Compound, Symmetry, System, Functional, Electron affinity [eV]
In4AlP2Sb3, Imm2, "(010) surface, 4.4 Å film", WC, 4.04
ordered HfS₁.₅Se₀.₅, "P-3m1, No. 164", "2D sheet, 2-layer", r2SCAN+rVV10, 5.22
BaAgSeF, P4/nmm, "(100) surface, 6.5 Å film", r2SCAN, 2.18
ZrS₂Br₂, -, "neutral Zr vacancy in a sheet, 30 atoms/cell", r2SCAN, 6.19